Q: What does HSE06 give for monoclinic Al3 B1 N1 P3 (Cm) ((010) biaxial strain, ε = +1%)?
A: The onset of strong absorption (10 per μm) is 3.119 eV, the reflectance at 589 nm is 26.44 %, the refractive index at 589 nm is 3.116, the extinction coefficient at 589 nm is 0.064, the refractive index at 193 nm is 2.519 and the extinction coefficient at 193 nm is 2.729.

Task: estimate the HSE06 result for ilmenite-type magnesium metasilicate.
Answer: onset of strong absorption (10 per μm) 8.835 eV, reflectance at 589 nm 6.132 %, refractive index at 589 nm 1.658, extinction coefficient at 589 nm 0.000, refractive index at 193 nm 1.773 and extinction coefficient at 193 nm 0.000
In the lab, MgSiO3 (clinoenstatite) shows a refractive index of 1.66 (at 589 nm, single listed index).

Q: What does HSE06 give for orthorhombic aluminium tetraoxycarbide (Cmc21) (uniaxial [100] strain of +1%, laterally clamped)?
A: The onset of strong absorption (10 per μm) is 6.220 eV, the reflectance at 589 nm is 7.270 %, the refractive index at 589 nm is 1.738, the extinction coefficient at 589 nm is 0.000, the refractive index at 193 nm is 2.116 and the extinction coefficient at 193 nm is 0.171.
In experiments on unstrained Al4CO4 (orthorhombic), the refractive index is 1.985 (at 589 nm, least principal value).

Q: What does r2SCAN give for orthorhombic Ag1 Cu1 Hf2 K2 O6 (Amm2)?
A: The onset of strong absorption (10 per μm) is 3.340 eV, the reflectance at 589 nm is 13.47 %, the refractive index at 589 nm is 2.159, the extinction coefficient at 589 nm is 0.000, the refractive index at 193 nm is 1.927 and the extinction coefficient at 193 nm is 0.766.

Q: What does r2SCAN give for monoclinic Mo1 O6 Pb3 (C2/m) ((001) biaxial strain, ε = -1%)?
A: The onset of strong absorption (10 per μm) is 2.305 eV, the reflectance at 589 nm is 30.12 %, the refractive index at 589 nm is 3.421, the extinction coefficient at 589 nm is 0.190, the refractive index at 193 nm is 1.895 and the extinction coefficient at 193 nm is 1.230.

Task: estimate the B1WC result for Cd3ZnS4 (R-3m).
Answer: onset of strong absorption (10 per μm) 3.305 eV, reflectance at 589 nm 24.40 %, refractive index at 589 nm 2.953, extinction coefficient at 589 nm 0.009, refractive index at 193 nm 1.686 and extinction coefficient at 193 nm 2.078

Q: What does HSE06 give for Ta2O5 (C2/m) (at 12 GPa)?
A: The onset of strong absorption (10 per μm) is 4.808 eV, the refractive index at 589 nm is 2.112, the extinction coefficient at 589 nm is 0.000 and the refractive index at 193 nm is 2.341.
Experimentally, Ta2O5 (phase not stated) at ambient pressure has a refractive index of 2.24 (single crystal, at 514.5 nm).

Q: What does r2SCAN give for orthorhombic KCO2H (Cmcm) (ε_biax = +2% in the (100) plane, all other strains zero)?
A: The onset of strong absorption (10 per μm) is 6.016 eV, the reflectance at 589 nm is 4.575 %, the refractive index at 589 nm is 1.544, the extinction coefficient at 589 nm is 0.000, the refractive index at 193 nm is 1.993 and the extinction coefficient at 193 nm is 0.653.

Q: What does HSE06 give for monoclinic O3 Pd1 Te1 (P21/m) ((001) biaxial strain, ε = -1%)?
A: The onset of strong absorption (10 per μm) is 3.285 eV, the reflectance at 589 nm is 17.49 %, the refractive index at 589 nm is 2.438, the extinction coefficient at 589 nm is 0.000, the refractive index at 193 nm is 2.041 and the extinction coefficient at 193 nm is 1.176.

Q: What does r2SCAN give for orthorhombic Al1 Ga1 In2 N4 (Amm2)?
A: The onset of strong absorption (10 per μm) is 2.816 eV, the reflectance at 589 nm is 19.45 %, the refractive index at 589 nm is 2.539, the extinction coefficient at 589 nm is 0.290, the refractive index at 193 nm is 2.402 and the extinction coefficient at 193 nm is 1.211.

Task: estimate the LAK result for cubic Al1 Cs2 H6 Li1 (Fm-3m) (in the unit cell of Rb2LiAlH6).
Answer: onset of strong absorption (10 per μm) 5.191 eV, reflectance at 589 nm 11.09 %, refractive index at 589 nm 1.998, extinction coefficient at 589 nm 0.000, refractive index at 193 nm 2.708 and extinction coefficient at 193 nm 1.162

Q: What does DSH give for zinc-blende MgSe (F-43m)?
A: The onset of strong absorption (10 per μm) is 5.365 eV, the reflectance at 589 nm is 11.76 %, the refractive index at 589 nm is 2.044, the extinction coefficient at 589 nm is 0.000, the refractive index at 193 nm is 3.369 and the extinction coefficient at 193 nm is 0.801.
In experiments on MgSe (halite type, Fm-3m), the refractive index is 2.48 (at 589 nm).

Task: estimate the HSE06 result for hexagonal Bi1 Li1 O2 (P63/mmc).
Answer: onset of strong absorption (10 per μm) 3.519 eV, reflectance at 589 nm 13.60 %, refractive index at 589 nm 2.168, extinction coefficient at 589 nm 0.000, refractive index at 193 nm 1.839 and extinction coefficient at 193 nm 1.331

Q: What does r2SCAN+rVV10 give for tetragonal Cu2 Mo1 Se4 (I-42m) (sheared by +1.2% between the [100] and [001] axes)?
A: The onset of strong absorption (10 per μm) is 1.630 eV, the reflectance at 589 nm is 34.41 %, the refractive index at 589 nm is 3.326, the extinction coefficient at 589 nm is 1.253, the refractive index at 193 nm is 1.613 and the extinction coefficient at 193 nm is 0.990.

Q: What does r2SCAN give for tetragonal Be1 Mn1 S2 (I-42d) (under an applied pressure of 1.5 GPa)?
A: The onset of strong absorption (10 per μm) is 3.023 eV, the reflectance at 589 nm is 20.43 %, the refractive index at 589 nm is 2.650, the extinction coefficient at 589 nm is 0.000, the refractive index at 193 nm is 2.398 and the extinction coefficient at 193 nm is 1.335.

Task: estimate the HSE06 result for rhombohedral Br6 K1 Pb2 Tl1 (R3).
Answer: onset of strong absorption (10 per μm) 3.769 eV, reflectance at 589 nm 12.37 %, refractive index at 589 nm 2.085, extinction coefficient at 589 nm 0.000, refractive index at 193 nm 1.919 and extinction coefficient at 193 nm 1.326

Task: estimate the rev-vdW-DF2 result for tetragonal Br5 Hf1 I1 K2 (I4mm) (in the unit cell of Tl2HfBr5I).
Answer: onset of strong absorption (10 per μm) 2.916 eV, reflectance at 589 nm 15.26 %, refractive index at 589 nm 2.282, extinction coefficient at 589 nm 0.000, refractive index at 193 nm 2.374 and extinction coefficient at 193 nm 0.810

Task: estimate the mBJ result for tetragonal Ba1 Cd1 O2 (P4/nmm).
Answer: onset of strong absorption (10 per μm) 3.864 eV, reflectance at 589 nm 11.03 %, refractive index at 589 nm 1.994, extinction coefficient at 589 nm 0.000, refractive index at 193 nm 2.321 and extinction coefficient at 193 nm 0.915

Task: estimate the HSE06 result for LiNbO3-type zinc metagermanate.
Answer: onset of strong absorption (10 per μm) 5.016 eV, reflectance at 589 nm 10.60 %, refractive index at 589 nm 1.965, extinction coefficient at 589 nm 0.000, refractive index at 193 nm 2.195 and extinction coefficient at 193 nm 0.295

Task: estimate the LDA result for As4GeS8 (F-43m) (at 4.5 GPa).
Answer: onset of strong absorption (10 per μm) 1.540 eV, reflectance at 589 nm 39.36 %, refractive index at 589 nm 4.287, extinction coefficient at 589 nm 0.574, refractive index at 193 nm 1.353 and extinction coefficient at 193 nm 2.373

Task: estimate the EV93 result for CuGa2AsSe2 (I-4m2).
Answer: onset of strong absorption (10 per μm) 1.559 eV, reflectance at 589 nm 28.95 %, refractive index at 589 nm 3.199, extinction coefficient at 589 nm 0.617, refractive index at 193 nm 1.971 and extinction coefficient at 193 nm 2.412

Q: What does PBEsol give for Ag2HfSSe2 (C2/m)?
A: The onset of strong absorption (10 per μm) is 1.633 eV, the reflectance at 589 nm is 37.65 %, the refractive index at 589 nm is 3.883, the extinction coefficient at 589 nm is 1.032, the refractive index at 193 nm is 2.043 and the extinction coefficient at 193 nm is 1.713.

Task: estimate the MS1 result for scheelite-type LuVO4 (I41/a).
Answer: onset of strong absorption (10 per μm) 3.481 eV, reflectance at 589 nm 18.46 %, refractive index at 589 nm 2.507, extinction coefficient at 589 nm 0.000, refractive index at 193 nm 2.083 and extinction coefficient at 193 nm 1.208

Task: estimate the LAK result for monoclinic Cd1 O7 Si2 Zr1 (C2).
Answer: onset of strong absorption (10 per μm) 5.386 eV, reflectance at 589 nm 8.491 %, refractive index at 589 nm 1.822, extinction coefficient at 589 nm 0.000, refractive index at 193 nm 1.911 and extinction coefficient at 193 nm 0.751

Task: estimate the PBEsol result for Cd3HgS4 (R3m).
Answer: onset of strong absorption (10 per μm) 2.241 eV, reflectance at 589 nm 23.41 %, refractive index at 589 nm 2.811, extinction coefficient at 589 nm 0.397, refractive index at 193 nm 1.989 and extinction coefficient at 193 nm 1.590

Task: estimate the HSE06 result for GaBr2 (C2/m) (at 3 GPa).
Answer: onset of strong absorption (10 per μm) 3.931 eV, reflectance at 589 nm 13.98 %, refractive index at 589 nm 2.194, extinction coefficient at 589 nm 0.000, refractive index at 193 nm 2.276 and extinction coefficient at 193 nm 1.126

Task: estimate the HSE06 result for monoclinic Bi1 In2 La1 Se4 (P2/m) ((010) biaxial strain, ε = -1.2%).
Answer: onset of strong absorption (10 per μm) 1.594 eV, reflectance at 589 nm 44.26 %, refractive index at 589 nm 4.392, extinction coefficient at 589 nm 1.564, refractive index at 193 nm 1.033 and extinction coefficient at 193 nm 2.018

Task: estimate the HSE06 result for orthorhombic Cd2 Mg2 S3 Se1 (Pmm2).
Answer: onset of strong absorption (10 per μm) 4.268 eV, reflectance at 589 nm 14.04 %, refractive index at 589 nm 2.198, extinction coefficient at 589 nm 0.000, refractive index at 193 nm 2.623 and extinction coefficient at 193 nm 1.207

Q: What does PBEsol give for monoclinic Cd5 Se4 Te4 Zn3 (Cm)?
A: The onset of strong absorption (10 per μm) is 2.290 eV, the reflectance at 589 nm is 28.84 %, the refractive index at 589 nm is 3.285, the extinction coefficient at 589 nm is 0.323, the refractive index at 193 nm is 1.529 and the extinction coefficient at 193 nm is 2.173.

Task: estimate the LDA result for Pb3ZnSeTe3 (P3m1).
Answer: onset of strong absorption (10 per μm) 1.458 eV, reflectance at 589 nm 37.81 %, refractive index at 589 nm 3.861, extinction coefficient at 589 nm 1.098, refractive index at 193 nm 0.962 and extinction coefficient at 193 nm 1.923

Task: estimate the HSE06 result for trigonal Al1 Cs1 O8 Se2 (P-3m1) (under an applied pressure of 8 GPa).
Answer: onset of strong absorption (10 per μm) 6.746 eV, reflectance at 589 nm 6.313 %, refractive index at 589 nm 1.671, extinction coefficient at 589 nm 0.000, refractive index at 193 nm 1.965 and extinction coefficient at 193 nm 0.025

Q: What does MN15 give for tetragonal barium titanium oxide (P4mm) (sheared by +1.8% between the [100] and [001] axes)?
A: The onset of strong absorption (10 per μm) is 5.938 eV, the reflectance at 589 nm is 12.59 %, the refractive index at 589 nm is 2.100, the extinction coefficient at 589 nm is 0.000, the refractive index at 193 nm is 2.895 and the extinction coefficient at 193 nm is 0.464.
When unstrained BaTiO3 (P4mm) is measured, the refractive index is 2.365 (at 546 nm).